DFT results

Calculations on O interstitial near the o-Hf0.5Zr0.5O2(100)/a-Al2O3 interface (z = 4.1 Å into a-Al2O3 (z = 0 at interface 1), nearest bonded atoms 3 Al at q = 0 and 3 Al at q = -2) with HSE06 hybrid DFT (remark: one site in one model; the defect moves or rebonds away from this site; its depth differs with its charge; this method missed its lab check) yield an effective correlation energy U for defect charge q = -1 of -1.12 eV.
With RPBE + harmonic transition-state theory on rescaled r2SCAN geometries and vibrations, we obtain for He migration by the interstitial mechanism in Ni3Al (space group Pm-3m) (remark: not checked against measurements; run without spin, though r2SCAN would give the crystal moments; most of the impurity would be trapped at vacancies, so a measured diffusivity would be lower) a log₁₀ D (D in m²/s) at 100 °C of -13.1, a log₁₀ D (D in m²/s) at 400 °C of -9.8, a log₁₀ D (D in m²/s) at 800 °C of -8.3, an activation energy for diffusion from the Arrhenius slope at 400 °C of 0.55 eV and a log10 D0 (D0 in m²/s, T = 400 °C) of -5.8.
With HSE06//r2SCAN+rVV10, we obtain for the surface obtained by adsorbing 0.8 HF per nm² on the bare (001) face of anatase TiO2 (in-plane supercell area: 1.28 nm2) (remark: a rebuilt layer, which a real surface needn't reach; the starting surface has a lower form) a highest occupied state of the slab's upper half relative to the vacuum level of -8.17 eV and a lowest unoccupied state in the upper half of the slab, referenced to the vacuum level of -4.50 eV.
With r2SCAN meta-GGA, we obtain for a Ga atom (bonded to 4 O; 2.67 Å from the defect) at an O vacancy with one H 3.5 Å away (charge -1; as H on metal; the missing O was bonded to 2 In and 1 Zn; the metals nearest to the vacant site are In at 1.6 Å, Zn at 1.7 Å, Zn at 1.8 Å, In at 3.6 Å and Zn at 4.0 Å) in amorphous phase of In-Ga-Zn-O with 2:1:2 cation stoichiometry (remark: such values missed their lab check; a learned potential made the glass; metals trap two of the electrons, and in HSE06 such forms are almost never as stable as charge +1) a C_Q (e²qQ/h) of ⁷¹Ga of 14.9 MHz and an EFG asymmetry parameter η of 0.58.
Calculations on the etch step Cl2(g) → Cl (on 1 In and 1 P) + Cl (on 1 In), with the surface's In-P parted (Cl2 breaking its Cl-Cl bond) on clean (110) surface of InP (in-plane supercell area: 1.47 nm2) with transition-state theory on RPBE//r2SCAN+rVV10 (remark: not checked against measurements) yield a log10 of the rate per vacant site in s⁻¹ for barrier crossing from the gas phase, 1 Torr and 600 °C of 2.5, a base-10 logarithm of the forward rate constant in s⁻¹ at 25 °C, with the adsorbed state as the initial state of 9.0 and a base-10 logarithm of the forward rate constant in s⁻¹ at 250 °C, with the adsorbed state as the initial state of 10.5.
With r2SCAN meta-GGA, we obtain for an O atom (bonded to 2 In and 2 Zn; 2.99 Å from the defect) at interstitial H (charge +1; as a hydroxyl; nearest metals Zn at 2.3 Å, Zn at 2.4 Å, Zn at 2.5 Å, Zn at 2.6 Å and Zn at 3.1 Å) in amorphous In-Zn mixed oxide with a molar In-to-Zn ratio of 1:5 (remark: such values missed their lab check; a learned potential made the glass; the sign means little, as η is near 1) an electric quadrupole coupling constant C_Q of the O-17 nucleus of -2.35 MHz and an EFG asymmetry parameter η of 0.90.
Calculations on Ir on Y's site in rhombohedral YOF (space group R-3m) with r2SCAN with HSE06 band edges (remark: such peaks were too low in GaN) yield an emission maximum assuming radiative electron capture by a center of charge 0 of 2.33 eV.
Calculations on the complex formed by substitutional zirconium on the gallium site and the gallium vacancy (Zr_{Ga}–V_{Ga}) in β-gallium oxide (4-fold O-coordinated Ga site (mean distance 1.84 Å) and 4-fold O-coordinated Ga site (mean distance 1.84 Å), total magnetic moment 2 μB for q = +2 and 1 μB for q = +1) with DD-r2SCAN (remark: the same atoms are lower as another defect; one charge is never the lowest (negative U); the pair isn't bound at some charges; the host also self-traps holes; such values missed their lab check) yield a photon energy of vertical emission on hole capture at charge +1, if radiative of 0.33 eV and a vertical photoionization energy for hole emission from charge state +2 of 4.63 eV.